First-principles data

According to MACE-MPA-0 (machine-learned potential), Rh-site Pd (PdRh) in half-Heusler ScRhTe (sublattice concentration 1/8) has a substitution energy of 0.38 eV.
At the HSE06 level, Ag-site In (InAg) (site 1 of 7) in NiAg11Sn4 [Pmm2] (sublattice concentration 1/22) shows a substitution energy of 0.22 eV.
At the PET-OMAD-S (machine-learned potential) level, As substituting for Ge in BaIn4Ge2 [P42/mnm] (1 in 8) shows a substitution energy of -0.29 eV.
At the PBEsol level, La-site Y (YLa) in La2Pd4ZnAl3 [C222] (sublattice concentration 1/8) shows a substitution energy of 0.01 eV.
At the SevenNet-l3i5 (machine-learned potential) level, Bi substituting for S (next to 3 Pt) in a sheet of VPt3S2Se6 (1 in 6) shows a substitution energy of 0.21 eV.
At the PET-OMat-S (machine-learned potential) level, Fe-site Mn (MnFe) in Cr3Fe3GeAs2 [P31m] (sublattice concentration 1/9) shows a substitution energy of 0.06 eV.
According to PBEsol, C substituting for N (4-fold site) in Ba5NbN4F2 [Amm2] (1 in 16) has a substitution energy of 2.50 eV.
According to SevenNet-0 (machine-learned potential), P substituting for N (site 4 of 4) in TaNb2N3 [P-3m1] (1 in 24) has a substitution energy of 1.03 eV.
According to SevenNet-0 (machine-learned potential), Bi substituting for S (site 2 of 6) in Hg2Zn5S6Te [R3m] (1 in 18) has a substitution energy of 1.12 eV.
According to SevenNet-l3i5 (machine-learned potential), In-site Sn (SnIn) (site 2 of 2) in ordered In0.75Al0.25As [R-3m] (sublattice concentration 1/12) has a substitution energy of 0.02 eV.
According to HSE06, Li substituting for Al in Nb2AlC MAX phase [P63/mmc] (1 in 8) (remark: doubtful) has a substitution energy of 1.73 eV.
At the LDA level, Co-site Si (SiCo) in Ta2Co [I4/mcm] (sublattice concentration 1/8) (remark: doubtful: it includes the strain energy of another functional's geometry) shows a substitution energy of -0.73 eV.
At the MACE-MPA-0 (machine-learned potential) level, O-site N (NO) (site 3 of 3) in LiRuPb2O6 [P21/c] (sublattice concentration 1/24) shows a substitution energy of 3.22 eV.
According to rVV10, Zr-site W (WZr) in ZrSe3 [P21/m] (sublattice concentration 1/12) (remark: doubtful: the k-mesh, or the interpolation on it, may be too coarse) has a substitution energy of 3.71 eV.
At the HSE06 level, Zn-site Ga (GaZn) in BaLaAu2Zn2 [P-3m1] (sublattice concentration 1/8) shows a substitution energy of -0.33 eV.
At the OFR2 level, Se substituting for F (site 5 of 6) in AuAs2F12 [P-1] (1 in 24) (remark: doubtful: it includes the strain energy of another functional's geometry) shows a substitution energy of 2.23 eV.
At the r2SCAN level, Ti-site Mn (MnTi) (site 2 of 2) in Ti3CrN4 [Pmmm] (sublattice concentration 1/12) shows a substitution energy of 2.50 eV.
According to HSE06, B-site N (NB) in Ta5GaB2 [Fmmm] (sublattice concentration 1/8) (remark: doubtful: it includes the strain energy of another functional's geometry) has a substitution energy of 0.87 eV.
According to r2SCAN+rVV10+SOC, Te-site I (ITe) in ordered PbS0.5Se0.25Te0.25 [Pmm2] (sublattice concentration 1/4) (remark: doubtful: it includes the strain energy of another functional's geometry) has a substitution energy of -0.49 eV.
At the r2SCAN+D3(BJ)-ATM level, F-site Se (SeF) (2-fold site) in a sheet of PtOF2 (sublattice concentration 1/16) shows a substitution energy of 2.02 eV.
At the PBEsol level, Ge substituting for Si (5-fold site) in La2Pt4CuSi3 [C222] (1 in 9) shows a substitution energy of 0.45 eV.
At the PBEsol level, Bi-site Sn (SnBi) in TlCu2BiCl6 [R-3] (sublattice concentration 1/4) shows a substitution energy of 0.21 eV.
At the HSE06 level, Ti-site Mn (MnTi) (next to 1 C and 5 O) in Ti4CO5 [P-1] (sublattice concentration 1/12) (remark: doubtful: it includes the strain energy of another functional's geometry) shows a substitution energy of 2.41 eV.
According to PET-OMat-S (machine-learned potential), Sn-site As (AsSn) (next to 4 Ag, 2 Cu and 8 Ni) in Ni8AgCu3Sn4 [P4/mmm] (sublattice concentration 1/8) has a substitution energy of 0.31 eV.
According to PBEsol, Rh substituting for V in B-V2O5 [C2/c] (1 in 8) has a substitution energy of 6.58 eV.
At the PET-OMat-S (machine-learned potential) level, Cd substituting for Al (site 1 of 5) in MgLa2Al7 [P-4m2] (1 in 28) shows a substitution energy of -0.10 eV.
At the PET-OMat-S (machine-learned potential) level, Si-site Be (BeSi) in B20 NiSi [P213] (sublattice concentration 1/16) shows a substitution energy of -1.00 eV.
At the HSE06 level, Zn-site Fe (FeZn) (site 1 of 3) in ordered Hg0.4Zn0.6Se0.6Te0.4 [Cm] (sublattice concentration 1/9) (remark: doubtful: it includes the strain energy of another functional's geometry) shows a substitution energy of 0.55 eV.
At the PBEsol level, Cu substituting for Cd in CdIn2O4 [I41/amd] (1 in 4) shows a substitution energy of 2.37 eV.
At the r2SCAN level, In-site Zn (ZnIn) (site 3 of 3) in In3Ga3AlP7 [R3m] (sublattice concentration 1/9) shows a substitution energy of 0.54 eV.
According to optPBE-vdW, In-site Hg (HgIn) in PdAu3In [C2/c] (sublattice concentration 1/6) (remark: doubtful: it includes the strain energy of another functional's geometry) has a substitution energy of 0.87 eV.
According to HSE06, Lu substituting for Nb in C15 NbCo2 [Fd-3m] (1 in 8) (remark: doubtful: the cells may be in different spin or electronic states, so their differences needn't come from the stated change) has a substitution energy of -10.86 eV.